Calculated properties

Formula, Space group, System, Theory, Remark, Result, experiment
monoclinic PtAs2, "C2/c, no. 15", -, DFT-PBE, doubtful, directionally averaged hole effective mass (harmonic mean) 1.008 mₑ, -
orthorhombic InGaNAs, "Pmm2, no. 25", -, DFT-PBEsol, -, computed energy gap 0.00 eV, -
orthorhombic FeCoNi, "Pmm2, no. 25", 1:1 superlattice, DFT-PBE, -, mean Ni–neighbor distance (12 nearest neighbors) 2.504 Å, -
GaS, -, "2D sheet, double layer, interlayer rotation 180°, S at the Ga top site", r2SCAN+D3(BJ), -, computed energy gap 2.41 eV, -
tetragonal LaPd2Ge2, "I4/mmm, no. 139", -, DFT-r2SCAN, -, lattice constant a 4.385 Å; unit-cell parameter c 10.12 Å; D_calc 8.478 g/cm^3; nearest-neighbor distance averaged over all atoms 2.689 Å; mean La–neighbor distance (16 nearest neighbors) 3.347 Å, "a = 4.338, c = 10.063 Å (CeAl2Ga2 type)"
orthorhombic HfZrNb2N4, "Pmm2, no. 25", 1:1 superlattice, DFT-PBE, -, D_calc 9.413 g/cm^3; nearest-neighbor distance averaged over all atoms 2.229 Å; lattice constant a 3.061 Å; length of lattice vector b 5.562 Å; unit-cell parameter c 5.300 Å; mean Zr–neighbor distance (6 nearest neighbors) 2.288 Å, -
trigonal EuCd2Sb2, "P-3m1, no. 164", -, DFT-PBE, -, formation energy per atom -0.50 eV atom⁻¹, -
orthorhombic ordered Ta0.5Nb0.5N, "Pmm2, no. 25", 4:4 superlattice, DFT (LDA), -, CBM effective mass 0.50 mₑ, -